DFT results

r2SCAN+rVV10 predicts that a C atom (in C2H2; bonded to H and C, and to Ge of the surface) of reacted C2H2 (inserted into a surface Ge-Si bond) on Si0.5Ge0.5(100)-(2×1):H with one H per dimer atom (coverage 0.82 × 10¹⁴ cm⁻²) (remark: one random arrangement of the alloy; other products may be lower) has a bond length C-H of 1.09 Å, a bond length C-C of 1.34 Å, a bond length C-Ge (to the surface) of 1.95 Å and a height above the adsorbate-free surface's top heavy atom of 1.6 Å.
r2SCAN+rVV10 predicts that a C atom (in CH3; bonded to 3 H, and to Pd of the surface; one of 2 alike) of reacted GaMe3 (split into CH3Ga (on Pd) and 2 × CH3 (on Pd)) on adsorbate-free Pd(111) (coverage 0.95 × 10¹⁴ cm⁻²) (remark: other products may be lower) has a bond length C-H of 1.09 Å, a bond length C-Pd (to the surface) of 2.03 Å and a height above the adsorbate-free surface's top heavy atom of 2.2 Å.
r2SCAN+rVV10 predicts that a C atom (in C3H8N; bonded to 3 H and C) of the adsorbed product of the step Zr(NEtMe)4 → Zr(NEtMe)3* + NEtMe* on bare TiN(100) (coverage 0.86 per nm²) (remark: the product may have lower forms) has a bond length C-H of 1.09 Å, a bond length C-C of 1.53 Å and a height above the adsorbate-free surface's top heavy atom of 3.5 Å.
r2SCAN+rVV10 gives a C atom (bonded to 3 H and S) of intact adsorbed MeSO3H on adsorbate-free Co(0001) (coverage 1.19 × 10¹⁴ cm⁻²) (remark: at best metastable, as a reacted form is lower) a bond length C-H of 1.09 Å, a bond length C-S of 1.76 Å and a height above the adsorbate-free surface's top heavy atom of 3.6 Å.